Simulation summary

| Crystal | Symmetry | Case | Method | Remark | Result |
|---|---|---|---|---|---|
| InScMn$_{2}$O$_{6}$ | P$\bar{3}$m1 | no spin | DFT-r2SCAN | doubtful: it includes the strain energy of another functional's geometry | total energy relative to the ferromagnetically initialized calculation 2207 meV per Mn atom |
| Ni$_{3}$Zn$_{3}$Ge$_{2}$ | Pmm2 | +3.38% shear strain between [001] and [010] | r2SCAN+rVV10 | - | electronic density of states near the Fermi level (within about 0.2 eV) 0.368 states/eV per atom; strain energy 2.244 meV atom⁻¹; shear stress σ$_{s}$ 1.699 GPa |
| MnRuNiGe | F$\bar{4}$3m | - | MACE-MPA-0 (machine-learned potential) | - | formation energy -0.19 eV/atom |
| Li$_{4}$CaCdGe$_{2}$ | R$\bar{3}$m | -2% biaxial strain in the (0001) plane | SevenNet-0 (machine-learned potential) | - | mean atomic volume 17.6 Å³/atom |
| CaTiO2F2 | R3m | - | DFT-PBEsol | - | mean atomic volume 11.1 Å³/atom |
| AuSb2 | Pa-3 | - | DFT-PBE | without LO-TO splitting | highest-frequency Γ mode without LO–TO splitting 152 1/cm |
| In$_{5}$Sb$_{4}$Bi | R3m | +2.25% uniaxial strain along [0001], other dimensions held | DFT-PBEsol | - | strain energy 3.997 meV atom⁻¹; applied uniaxial stress (σ > 0 for tension) 1.599 GPa |
| WPb$_{2}$ | P6$_{2}$22 | - | DFT-r2SCAN | - | calculated energy gap 0.00 eV |